r2SCAN+rVV10 shifted to the HSE06 gap run on Cs3RbAu2As2 (Pm) finished: theoretical optical absorption onset relative to E_g = 0.26 eV, direct-transition absorption onset at α = 10 × 10⁴ cm⁻¹ = 2.21 eV, α at 589 nm (direct transitions only) = 6.1 per μm, photovoltaic efficiency limit of a 0.5 μm film from direct optical transitions = 23.8 %
r2SCAN+rVV10 shifted to the HSE06 gap run on ZnInGaTe2S2 (C2) finished: theoretical optical absorption onset relative to E_g = 0.43 eV, direct-transition absorption onset at α = 10 × 10⁴ cm⁻¹ = 2.86 eV, α at 589 nm (direct transitions only) = 0.54 per μm, photovoltaic efficiency limit of a 0.5 μm film from direct optical transitions = 17.4 %